PBE run on SnSiO4 [#113], Nb-for-Sn substitution, 1 of 4 replaced finished: cell spin magnetic moment = 1 μB, maximum local spin moment = 0.723 μB